{"formula": "Ho2NdLi3Se6", "sg": "C2/m", "xc": "r2SCAN shifted to the HSE06 gap", "refractive index n for 589 nm light polarised normal to (001)": 2.55, "RI at 589 nm (along a)": 2.70, "refractive index at 589 nm for light polarized along b": 2.70}
{"formula": "C10H14N4O4S", "sg": "Fdd2", "xc": "r2SCAN+rVV10 shifted to the HSE06 gap", "RI at 589 nm (along a)": 1.70, "refractive index at 589 nm for light polarized along b": 1.84, "nc(589 nm)": 1.74}
{"formula": "GaBa3Se4Cl", "sg": "Pnma", "xc": "r2SCAN+rVV10 shifted to the HSE06 gap", "RI at 589 nm (along a)": 2.34, "refractive index at 589 nm for light polarized along b": 2.38, "nc(589 nm)": 2.32}
{"formula": "TiRaTeO6", "sg": "P-31c", "xc": "r2SCAN shifted to the HSE06 gap", "refractive index at 589 nm (E ⊥ c)": 1.96, "nc(589 nm)": 1.88}
{"formula": "PdNiAg2F6", "sg": "P-1", "xc": "r2SCAN+U shifted to the HSE06 gap", "n (λ = 589 nm, E at 44° to b)": 1.79, "n (λ = 589 nm, E at 47° to b)": 1.86, "n(589 nm) at 35° from c": 1.87}
{"formula": "Li3MnAsO6", "sg": "C2", "xc": "r2SCAN+U shifted to the HSE06 gap", "refractive index n for 589 nm light polarised normal to (001)": 1.94, "refractive index at 589 nm for light polarized along b": 2.13, "RI at 589 nm (along a)": 2.14}
{"formula": "Ti3Nd2O8Cl2", "sg": "Pbcn", "xc": "r2SCAN shifted to the HSE06 gap", "RI at 589 nm (along a)": 2.12, "refractive index at 589 nm for light polarized along b": 2.11, "nc(589 nm)": 2.14}
{"formula": "Cs3Na3MnCl8", "sg": "R-3m", "xc": "r2SCAN+U+rVV10 shifted to the HSE06 gap", "refractive index at 589 nm (E ⊥ c)": 1.63, "nc(589 nm)": 1.65}